{"formula": "2H-MoTe2 (P63/mmc) with Ta on 4.17% of the Mo sites (5.4×10²⁰ cm⁻³)", "case": "bulk layered crystal, periodic array of neutral dopants, at the undoped r2SCAN+rVV10 lattice, no spin-orbit coupling", "xc": "r2SCAN on r2SCAN+rVV10 geometries", "remark": "the same calculation in HSE06 missed its lab check; the sampled k-points may miss some valleys", "hole Drude effective mass [m_0]": 1.37, "unscreened free-carrier plasma energy [eV]": 0.737}
{"formula": "GaP (F-43m) with Mg replacing 1.56% of the Ga atoms (3.9×10²⁰ cm⁻³)", "case": "periodic charge-neutral doping, pristine r2SCAN lattice constants, SOC not included", "xc": "TASK on r2SCAN geometries", "remark": "the same calculation in HSE06 missed its lab check", "hole Drude effective mass [m_0]": 0.448, "unscreened free-carrier plasma energy [eV]": 1.09}